Crystal  Space group  Case  Method  Computed band gap [eV]
C3H5N9  P-1, No. 2  external pressure of 1.5 GPa  HSE06+D3  4.49